Calculated properties

formula	space group	method	result
KYCu2O4	P4/mmm, No. 123	r2SCAN+U	O quadrupolar coupling constant CQ (absolute value) 6.98 MHz; highest O NQR frequency 2.04 MHz
RbVO3	Pbcm	r²SCAN	V quadrupolar coupling constant CQ (absolute value) 5.02 MHz; highest V NQR frequency 0.972 MHz
LaTiF7	P21/c, No. 14	r²SCAN	Ti quadrupolar coupling constant CQ (absolute value) 2.74 MHz; highest Ti NQR frequency 0.571 MHz
C12H12BrNO5	P21, No. 4	r2SCAN+rVV10	Br quadrupolar coupling constant CQ (absolute value) 554 MHz; highest Br NQR frequency 278 MHz
RbCrSnO4	Pm	r2SCAN+U	Cr quadrupolar coupling constant CQ (absolute value) 6.62 MHz; highest Cr NQR frequency 3.37 MHz; EFG tensor eigenvalue Vzz for Sn 9.74 ×10²¹ V/m²; quadrupole asymmetry parameter for tin 0.41
Ba2Ag6ZnGa	R-3m	r²SCAN	Ga quadrupolar coupling constant CQ (absolute value) 17.2 MHz; highest Ga NQR frequency 8.58 MHz
Nb6VRu	I4/mmm	r²SCAN	Ru quadrupolar coupling constant CQ (absolute value) 8.28 MHz; highest Ru NQR frequency 2.48 MHz
Ti2CrPd9	P4/mmm, No. 123	r²SCAN	Cr quadrupolar coupling constant CQ (absolute value) 4.40 MHz; highest Cr NQR frequency 2.20 MHz
TiS	P-6m2, No. 187	r²SCAN	S quadrupolar coupling constant CQ (absolute value) 1.12 MHz; highest S NQR frequency 0.559 MHz
KCuThSe2S	Cmcm, No. 63	r2SCAN+rVV10	Cu quadrupolar coupling constant CQ (absolute value) 2.85 MHz; highest Cu NQR frequency 1.59 MHz; EFG tensor eigenvalue Vzz for Th 9.36 ×10²¹ V/m²; quadrupole asymmetry parameter for thorium 0.02; Th quadrupolar coupling constant CQ (absolute value) 704 MHz; highest Th NQR frequency 211 MHz
MgIr3Ga2	P4/mmm	r²SCAN	Ga quadrupolar coupling constant CQ (absolute value) 2.27 MHz; highest Ga NQR frequency 1.13 MHz
Ba2SrRhO6	Fm-3m	r²SCAN	Sr quadrupolar coupling constant CQ (absolute value) 0.073 MHz; highest Sr NQR frequency 0.012 MHz; EFG tensor eigenvalue Vzz for Rh -0.059 ×10²¹ V/m²; quadrupole asymmetry parameter for rhodium 0.00; EFG tensor eigenvalue Vzz for O 6.06 ×10²¹ V/m²; quadrupole asymmetry parameter for oxygen 0.00
ZnTaO3	P-1, No. 2	r²SCAN	Ta quadrupolar coupling constant CQ (absolute value) 2655 MHz; highest Ta NQR frequency 568 MHz
BaPdAg2In	Imm2, No. 44	r²SCAN	Pd quadrupolar coupling constant CQ (absolute value) 71.8 MHz; highest Pd NQR frequency 20.6 MHz; EFG tensor eigenvalue Vzz for In 6.95 ×10²¹ V/m²; quadrupole asymmetry parameter for indium 0.69; In quadrupolar coupling constant CQ (absolute value) 130 MHz; highest In NQR frequency 20.8 MHz
CaCo4Si6	I-42m, No. 121	r²SCAN	Co quadrupolar coupling constant CQ (absolute value) 41.2 MHz; highest Co NQR frequency 8.36 MHz
Sc2NiAs	Amm2, No. 38	r²SCAN	As quadrupolar coupling constant CQ (absolute value) 32.8 MHz; highest As NQR frequency 16.5 MHz
La2Pd3CuAs4	P-4m2	r²SCAN	Cu quadrupolar coupling constant CQ (absolute value) 2.89 MHz; highest Cu NQR frequency 1.44 MHz
TaCrSi4	C2/m, No. 12	r²SCAN	Cr quadrupolar coupling constant CQ (absolute value) 8.16 MHz; highest Cr NQR frequency 4.39 MHz
KSr2UO5	Immm, No. 71	r2SCAN+U	Sr quadrupolar coupling constant CQ (absolute value) 49.2 MHz; highest Sr NQR frequency 8.06 MHz
RbLiUBr5	C2/c	r2SCAN+U	Li quadrupolar coupling constant CQ (absolute value) 0.022 MHz; highest Li NQR frequency 0.012 MHz
C18H11ClN3O4Re	P-1, No. 2	r2SCAN+rVV10	Cl quadrupolar coupling constant CQ (absolute value) 21.7 MHz; highest Cl NQR frequency 11.1 MHz
SbXeF7	P21/c, No. 14	r2SCAN+rVV10	Xe quadrupolar coupling constant CQ (absolute value) 709 MHz; highest Xe NQR frequency 355 MHz
BaPd2Zn2	I4/mmm, No. 139	r²SCAN	Pd quadrupolar coupling constant CQ (absolute value) 90.8 MHz; highest Pd NQR frequency 27.2 MHz; EFG tensor eigenvalue Vzz for Zn 2.95 ×10²¹ V/m²; quadrupole asymmetry parameter for zinc 0.00; Zn quadrupolar coupling constant CQ (absolute value) 8.69 MHz; highest Zn NQR frequency 2.61 MHz
ScZr2	P6/mmm, No. 191	r²SCAN	Zr quadrupolar coupling constant CQ (absolute value) 35.1 MHz; highest Zr NQR frequency 10.5 MHz